{"compound": "monoclinic HfFeIr₂Co₂AlGa", "space_group": "Pm", "system": "2 + 2 superlattice", "method": "PBEsol", "mean distance from Ga to its 12 nearest neighbours [Å]": 2.731, "mean distance from Al to its 12 nearest neighbours [Å]": 2.726}